{"compound": "LaMgSn2", "space_group": "I-42m, No. 121", "method": "DFT-r2SCAN", "√⟨u²⟩ per Cartesian component for La at 298 K [angstrom]": 0.089, "√⟨u²⟩ per Cartesian component for Mg at 298 K [angstrom]": 0.141, "√⟨u²⟩ per Cartesian component for Sn at 298 K [angstrom]": 0.104}
{"compound": "spinel MgMn2O4", "space_group": "I41/amd, No. 141", "method": "r2SCAN+U", "√⟨u²⟩ per Cartesian component for Mg at 298 K [angstrom]": 0.073, "√⟨u²⟩ per Cartesian component for Mn at 298 K [angstrom]": 0.067, "√⟨u²⟩ per Cartesian component for O at 298 K [angstrom]": 0.075}
{"compound": "orthorhombic Ru2Ge3", "method": "DFT-r2SCAN", "√⟨u²⟩ per Cartesian component for Ru at 298 K [angstrom]": 0.055, "√⟨u²⟩ per Cartesian component for Ge at 298 K [angstrom]": 0.077}
{"compound": "ScHfTaO6", "space_group": "P42nm, No. 102", "method": "DFT-r2SCAN", "√⟨u²⟩ per Cartesian component for Sc at 298 K [angstrom]": 0.066, "√⟨u²⟩ per Cartesian component for Hf at 298 K [angstrom]": 0.061, "√⟨u²⟩ per Cartesian component for Ta at 298 K [angstrom]": 0.057, "√⟨u²⟩ per Cartesian component for O at 298 K [angstrom]": 0.074}
{"compound": "SrCaTeSe", "space_group": "R3m", "method": "r2SCAN+rVV10", "√⟨u²⟩ per Cartesian component for Sr at 298 K [angstrom]": 0.101, "√⟨u²⟩ per Cartesian component for Ca at 298 K [angstrom]": 0.105, "√⟨u²⟩ per Cartesian component for Te at 298 K [angstrom]": 0.097, "√⟨u²⟩ per Cartesian component for Se at 298 K [angstrom]": 0.098}
{"compound": "Ba3MnSb2O6", "space_group": "P-3m1, No. 164", "method": "r2SCAN+U", "√⟨u²⟩ per Cartesian component for Ba at 298 K [angstrom]": 0.091, "√⟨u²⟩ per Cartesian component for Mn at 298 K [angstrom]": 0.080, "√⟨u²⟩ per Cartesian component for Sb at 298 K [angstrom]": 0.076, "√⟨u²⟩ per Cartesian component for O at 298 K [angstrom]": 0.105}
{"compound": "MgBeSn2P4", "space_group": "I-4, No. 82", "method": "DFT-r2SCAN", "√⟨u²⟩ per Cartesian component for Mg at 298 K [angstrom]": 0.102, "√⟨u²⟩ per Cartesian component for Be at 298 K [angstrom]": 0.101, "√⟨u²⟩ per Cartesian component for Sn at 298 K [angstrom]": 0.089, "√⟨u²⟩ per Cartesian component for P at 298 K [angstrom]": 0.090}
{"compound": "AlTiO3", "space_group": "P1", "method": "r2SCAN+U", "√⟨u²⟩ per Cartesian component for Al at 298 K [angstrom]": 0.059, "√⟨u²⟩ per Cartesian component for Ti at 298 K [angstrom]": 0.058, "√⟨u²⟩ per Cartesian component for O at 298 K [angstrom]": 0.065}
{"compound": "BaCaMgAs2", "space_group": "Cmc21, No. 36", "method": "r2SCAN+rVV10", "√⟨u²⟩ per Cartesian component for Ba at 298 K [angstrom]": 0.109, "√⟨u²⟩ per Cartesian component for Ca at 298 K [angstrom]": 0.101, "√⟨u²⟩ per Cartesian component for Mg at 298 K [angstrom]": 0.101, "√⟨u²⟩ per Cartesian component for As at 298 K [angstrom]": 0.095}
{"compound": "CaYAgSe3", "space_group": "P21/m, No. 11", "method": "DFT-r2SCAN", "√⟨u²⟩ per Cartesian component for Ag at 298 K [angstrom]": 0.136, "√⟨u²⟩ per Cartesian component for Ca at 298 K [angstrom]": 0.125, "√⟨u²⟩ per Cartesian component for Y at 298 K [angstrom]": 0.094, "√⟨u²⟩ per Cartesian component for Se at 298 K [angstrom]": 0.102}
{"compound": "CsNO3", "space_group": "P31, No. 144", "method": "DFT-r2SCAN", "√⟨u²⟩ per Cartesian component for Cs at 298 K [angstrom]": 0.159, "√⟨u²⟩ per Cartesian component for N at 298 K [angstrom]": 0.148, "√⟨u²⟩ per Cartesian component for O at 298 K [angstrom]": 0.200}
{"compound": "PbAc3Ga5O14", "space_group": "P321", "method": "DFT-r2SCAN", "√⟨u²⟩ per Cartesian component for Pb at 298 K [angstrom]": 0.073, "√⟨u²⟩ per Cartesian component for Ga at 298 K [angstrom]": 0.078, "√⟨u²⟩ per Cartesian component for Ac at 298 K [angstrom]": 0.079, "√⟨u²⟩ per Cartesian component for O at 298 K [angstrom]": 0.104}